Calculated properties

Crystal  Symmetry  System  Theory  Remark  Result
corundum (alumina)  -  Cr on the Al site (Cr_Al), charge -2, spin 5/2, about C3 symmetry, nucleus: Al with 6 O at 1.78 to 2.00 Å, 3.85 Å from the atom with the most spin, mean of 3 alike  DD-PBE0 on HSE06 geometries  the isotropic part lacks core polarization  isotropic component of the aluminum-27 hyperfine interaction 1.18 MHz; axial part b of the aluminum-27 hyperfine interaction (A∥ = A_iso + 2b) 0.34 MHz
In-Ga-Zn oxide (amorphous, 1:4:1 metal atomic ratio)  -  O atom (bonded to 1 Ga and 2 Zn; 3.30 Å from the defect) at an O vacancy holding one H (charge +1; as H on metal; the missing O was bonded to 3 Ga and 1 Zn; nearest metals Ga at 1.8 Å, Ga at 2.0 Å, Ga at 2.4 Å, Zn at 2.6 Å and Ga at 3.6 Å)  HSE06 on r2SCAN geometries  such values missed their lab check; a learned potential made the glass  ¹⁷O NMR quadrupolar coupling parameter C_Q 4.70 MHz
hafnium oxide  Pca21  F-Zr pair (F_O–Zr_Hf), charge 0, spin 1/2, on the O site with 3 Hf at a mean 2.10 Å, about C1 symmetry, nucleus: Zr with 6 O at 2.10 to 2.38 Å and 1 F at 2.21 Å, part of the defect and with the most spin  HSE  the electron may be partly the host's own  atomic spin population (Voronoi partitioning) 0.512 electrons; site-projected net spin of s character (PAW sphere) 0.044 electrons; Np↑ − Np↓ in the atom's PAW sphere -0.001 electrons; atomic d spin population ρd (PAW sphere) 0.392 electrons; f-electron spin density integrated over the atomic PAW sphere 0.001 electrons
TiO2  I41/amd  cleavage on the (101) plane, anatase structure, cut between atomic planes 1.18 Å apart, with O outermost on both sides  r²SCAN  -  rigid-body separation energy E_sep at a crack opening of 0.15 Å 0.158 J m⁻²; rigid-body separation energy E_sep at a crack opening of 0.3 Å 0.487 J m⁻²; rigid-body separation energy E_sep at a crack opening of 0.38 Å 0.686 J m⁻²; rigid-body separation energy E_sep at a crack opening of 0.45 Å 0.860 J m⁻²; rigid-body separation energy E_sep at a crack opening of 0.6 Å 1.214 J m⁻²; rigid-body separation energy E_sep at a crack opening of 0.8 Å 1.615 J m⁻²
clean GaN(0001) with N adatoms, strained by −1.5% in its plane  -  reaction 2 N (adatoms) → N2(g) (desorption of a group V dimer) at two adatoms in neighbouring hollows (bare N and bare N), not counting the cost of moving one adatom there from the 2×2 pattern, 1.02 nm² cell  rev-vdW-DF2//r2SCAN+rVV10  not checked against measurements  overall reaction energy, products separated -0.03 eV
gas-phase dissociation Ti(NMe2)3(O2CH) → Ti(NMe2)3 + O2CH  -  -  B2GP-PLYP-D3(BJ)//ωB97X-D3(BJ)  not checked against measurements  0 K bond dissociation energy 5.43 eV
IrAl  Pm-3m  vacancy-assisted Zr migration, on Al's site, paired with a vacancy of Al  RPBE on r2SCAN geometries  not checked against measurements; activation energies built on it missed their lab check  migration energy for three-dimensional diffusion 2.88 eV; E_saddle,max (solute hops) − E_min (solute–vacancy pair) 2.88 eV
ZrO2/SiO2 on Si(001)  -  Zr atom (bonded to 6 O at 2.01 to 2.15 Å; bonded to the added O; 3.7 Å into the amorphous ZrO2 from the SiO2/ZrO2 interface nearest the channel's lower face) at interstitial O (charge -2; 3.2 Å into the amorphous ZrO2 from the SiO2/ZrO2 interface nearest the channel's lower face) in a stack  HSE  one small model of the interface; includes a wider rearrangement of the stack  ground-state Zr partial charge from intrinsic atomic orbitals 1.57 e
beta-gallium oxide  C2/m  Al-vacancy pair (Al_Ga–V_O), on the Ga site with 6 O neighbours at a mean 2.00 Å and the O site with 4 Ga neighbours at a mean 2.01 Å, net spin 0 μB at charge +2 and 1 μB at charge +1, in a metastable form at charge +1  HISS  one charge is never the lowest (negative U); it has rearranged away from the named sites; the pair isn't bound at some charges; the host also self-traps holes; such values missed their lab check  vertical photoluminescence energy for hole capture at charge +1 3.45 eV
initial complex formed between WBr5 and CH3SH in the gas phase before protolytic cleavage to W(CH3S)Br4 and HBr  -  doublet  ωB97X-D3(BJ)  -  d(H–Br) for the bond formed by the reaction 2.91 Å; Mayer bond order of the H–Br bond formed in the reaction 0.00
Si(001)-2×1 surface without adsorbates  -  band of the Si-H stretch of SiH bonded to B, C and two Si (one mode per cell) at the reacting site after the step BH3(g) → BH2* + H* (at the two atoms of one dimer (bare Si and bare C)), 2.4 nm² cell  r2SCAN+rVV10  the product may have lower forms  vibrational frequency in the harmonic approximation 2098 cm^-1; anharmonic vibrational frequency in the Morse approximation 2018 cm^-1; ν̃_harm with H replaced by ²H 1508 cm^-1
transfer of a cyclo[CCHCHCHCH] ligand from Ni(cyclo[CCHCHCHCH])(NO)* to the Al-terminated Ni2Al3(10-11) surface, leaving Ni(NO)*  -  -  r2SCAN+rVV10//rev-vdW-DF2  the same calculation in rev-vdW-DF2 missed its lab check; the surface itself rearranges; a lower path, on which other bonds change too, may exist; DFT didn't follow the whole path  energy barrier for the surface reaction from the adsorbed initial state 1.72 eV
Ir(acac)3* ⟶ Ir(CH3C(O)CC(CH3)O)(acac)2* + H* over Ir(211) at a precoverage of 2.2 B nm⁻²  -  1.82 nm² cell, acac: acetylacetonate  harmonic transition-state theory on rev-vdW-DF2  this method missed its lab check on clean surfaces' barriers; may be too fast, as any rise to the separated fragments isn't counted  log10 of the rate constant of the forward reaction in s⁻¹ at 200 °C 3.7; log10 of the rate constant of the forward reaction in s⁻¹ at 300 °C 5.4; log10 of the rate constant of the forward reaction in s⁻¹ at 400 °C 6.6; log10 of the probability of reaction per surface impingement from the gas at 300 °C 0.0
substitutional Si on the C site near the SiO2/4H-SiC(1-100) interface  -  5.6 Å into the 4H-SiC from interface 2, at a site bonded to 4 Si, Fermi level at the VBM of 4H-SiC, against Si and graphite  HSE  one site in one model; not checked against measurements  E_f (q = +2) 4.08 eV; E_f (q = +1) 3.89 eV; E_f (q = 0) 4.23 eV
low quartz (silica)  -  C-S pair (C_Si–S_O), charge +1, spin 1/2, about C1 symmetry, nucleus: O with 2 Si at 1.61 Å, 3.17 Å from the atom with the most spin  HSE  -  ¹⁷O isotropic hyperfine coupling constant -7.75 MHz; uniaxial hyperfine constant b of the oxygen-17 nucleus (A∥ = a + 2b) -2.24 MHz; e²qQ/h for ¹⁷O -5.35 MHz; ηQ 0.21; atomic spin population (Voronoi partitioning) 0.018 electrons; site-projected net spin of s character (PAW sphere) 0.001 electrons
pristine (10-10)-oriented slab of wurtzite-phase ZnO  -  Cl atom (in BCl2; bonded to B) of reacted BCl3 (split into BCl2 (on O and Zn) and Cl (on Zn)), coverage 0.75 per nm²  PBEsol ΔSCF on r2SCAN+rVV10 geometries  not checked against measurements; other products may be lower  EB(Cl 2p3/2) − EB(Cl 2p3/2, Cl bonded to B in BCl3 gas) -1.31 eV
bare NiSi(010), in the setting Pnma, whose b is the shortest axis  -  C atom (bonded to H and 2 C; one of 2 alike) of intact adsorbed RuCp2, coverage 0.89 per nm²  r2SCAN ΔSCF on r2SCAN+rVV10 geometries  not checked against measurements; the thin slab distorts; the surface is metastable, as it has a lower form; partly dissociated, with a bond stretched by over 18%  EB(C 1s) + Φ(adsorbate-free surface) − EB(C 1s, C bonded to H, 2 C and Ru in RuCp2 gas) -1.16 eV; initial-state part of the C 1s shift (relative to C bonded to H, 2 C and Ru in gaseous RuCp2, after adding the adsorbate-free surface's work function) 0.84 eV; final-state (screening) part of the C 1s shift (relative to C bonded to H, 2 C and Ru in gaseous RuCp2, after adding the adsorbate-free surface's work function) -2.00 eV
fluorine substituting for oxygen in amorphous indium gallium oxide with In:Ga = 1:5  -  mean over 8 sites with 3 Ga around the replaced O  HSE  a learned potential made the glass; not checked against measurements; some of its traps are shallow in r2SCAN, and may ionise in a larger cell  (+/−) charge transition level below the CBM -0.44 eV
Bi at the coincidence interface of Mo(110) with Ti-terminated TiN(111)  -  one solute atom per 0.98 nm², matched at 14:13 surface cells, rotated by 0.8°, TiN strained by 0.2% and -2.7%  r²SCAN  not checked against measurements; an idealized interface, with no sites tried inside the TiN  minimum segregation energy over all sites, relative to a substitutional site in bulk Mo (negative if bound) -1.21 eV
adsorbate-free Ti(0001)  -  Cl atom (bonded to 3 Ti of the surface) of the adsorbed product of the step MoCl5 → MoCl4* + Cl*, coverage 0.84 per nm²  RPBE ΔSCF on r2SCAN+rVV10 geometries  not checked against measurements; the product may have lower forms  Cl 2p3/2 BE shift (after adding the work function of the surface without adsorbates, reference: Cl attached to H in HCl vapor) -3.46 eV
4H-silicon carbide  -  Al on the C site (Al_C), on the hexagonal site of C, net spin 2 μB at charge +1 and 1 μB at charge 0  HISS  the same atoms are lower as another defect; the spin is unsure; the carrier changes its orbital on the way; from an extrapolated curve; such barriers missed their lab check, and real ones can be far lower  classical barrier to electron trapping by the defect in charge state +1, from configuration-coordinate curves 1.42 eV; classical hole capture barrier at charge 0 from the configuration coordinate diagram 0.90 eV
a-InZnO (In:Zn = 1:2)  -  Zn atom (bonded to 4 O; 3.21 Å from the defect) at an O vacancy (charge +2; the missing O was bonded to 3 Zn; nearest metals Zn at 2.1 Å, Zn at 2.2 Å, Zn at 2.8 Å, Zn at 2.8 Å and Zn at 3.2 Å)  r²SCAN  not checked against measurements; a learned potential made the glass; without the cell's charged background, about 0.2 eV higher per unit of positive charge; with the core hole its sign may differ  Zn 1s binding energy shift in the initial-state approximation, relative to the Zn mean in the pristine film 0.27 eV; defect-induced initial-state shift in the Zn 1s binding energy of the same atom -0.03 eV
dissociation of adsorbed Cp into adsorbed cyclo[CCHCHCHCH] and an adsorbed H atom on Rh(100)  -  -  harmonic transition-state theory on RPBE//rev-vdW-DF2  -  log10 of the rate constant of the forward reaction in s⁻¹ at 200 °C -0.4; log10 of the rate constant of the forward reaction in s⁻¹ at 300 °C 1.9; log10 of the rate constant of the forward reaction in s⁻¹ at 400 °C 3.6; log10 of the reverse reaction rate per site in s⁻¹ at unit coverages and 300 °C 8.2
an O vacancy holding one H in amorphous In-W oxide (In:W = 5:1)  -  charge -1, with H bonded to In at 1.75 Å, and 2.51 Å from the nearest O  r²SCAN  a learned potential made the glass; this method's wavenumbers just missed their lab check  frequency of the highest harmonic H mode 1691 cm^-1; Bader charge of H -0.41 e
reaction Ti(CH3)* → Ti* + CH3* on Si/Ti-terminated C54-TiSi2(131) (axes a < b < c)  -  -  r2SCAN+rVV10//rev-vdW-DF2  the same calculation in rev-vdW-DF2 missed its lab check  energy barrier for the surface reaction from the adsorbed initial state 0.97 eV
hexagonal lanthanum oxide  -  N-vacancy pair (N_O–V_La), charge -3, spin 1/2, on the O site with 6 La at a mean 2.73 Å, about C1 symmetry, nucleus: La with 6 O at 2.37 to 2.78 Å and 1 N at 2.42 Å, 2.42 Å from the atom with the most spin  DD-PBE0 on HSE06 geometries  the isotropic part lacks core polarization  ¹³⁹La isotropic hyperfine coupling constant 265 MHz; ¹³⁹La dipolar hyperfine term A_dip (A∥ = A_iso + 2A_dip) 66.2 MHz
wurtzite aluminum nitride  -  S-vacancy pair (S_N–V_Al), charge -1, spin 1/2, about C1 symmetry, nucleus: Al with 3 N at 1.86 to 1.88 Å and 1 S at 2.23 Å, 5.16 Å from the atom with the most spin  r2SCAN on HSE06 geometries  rough, as it's sensitive to the k-mesh; the isotropic part lacks core polarization  isotropic component of the aluminum-27 hyperfine interaction 4.52 MHz; axial part b of the aluminum-27 hyperfine interaction (A∥ = A_iso + 2b) 1.66 MHz
BH2N(C(CH3)(NCH3))(CH3)* → Me-amd* + BH2* on the Co(0001) surface  -  Me-amd: N,N'-dimethylacetamidinate  rev-vdW-DF2  -  breaking B-N bond distance at the TS 2.32 Å; transition-state imaginary-mode wavenumber with immobile slab atoms, sign dropped 181 cm^-1; net adsorbate charge at the transition state from Bader analysis -0.60 e; zero-point energy contribution to the forward activation barrier -0.09 eV
gas-phase ion-pair formation e⁻ + PH(NEtMe)2 → P(NEtMe)2⁺ + H⁻ + e⁻  -  -  ωB97M-V//ωB97X-D3(BJ)  not checked against measurements  thermochemical threshold at 0 K 7.76 eV
zincblende indium phosphide  -  Cd-Sn pair (Cd_In–Sn_In), charge 0, atom: Sn with 4 P at 2.50 to 2.53 Å, part of the defect  r2SCAN ΔSCF  such values missed their lab check, which had only other elements; one k-point can split like atoms by about 0.3 eV  Sn 3d binding energy minus that of tin substituting for indium in charge state +1 -0.29 eV; Sn 3d initial-state CLS vs. Sn_In (q = +1) -0.29 eV; Sn 3d XPS shift due to final-state effects (referenced to tin substituting for indium in the +1 charge state) 0.00 eV
gaseous InMe(hfac)  -  name: (hexafluoroacetylacetonato)(methyl)indium  G0W0@ωB97X-D3(BJ)//ωB97X-D3(BJ)  not checked against measurements  ionisation energy of occupied level 13, counted from the highest, degenerate levels grouped 15.5 eV; ionisation energy of occupied level 14, counted from the highest, degenerate levels grouped 16.0 eV; ionisation energy of occupied level 15, counted from the highest, degenerate levels grouped 16.1 eV; ionisation energy of occupied level 16, counted from the highest, degenerate levels grouped 16.8 eV; ionisation energy of occupied level 17, counted from the highest, degenerate levels grouped 17.1 eV; ionisation energy of occupied level 18, counted from the highest, degenerate levels grouped 17.1 eV
wurtzite Ga0.67Sc0.33N(0001) capacitor with short-circuited Rh(111) electrodes  -  8 cation planes thick, ordered alloy with zigzag chains of the rarer cation, fcc Rh strained to fit the film, abrupt single-domain model  r2SCAN+rVV10  not checked against measurements  ratio of the out-of-plane polarization in the middle of the film to that of the bulk 101 %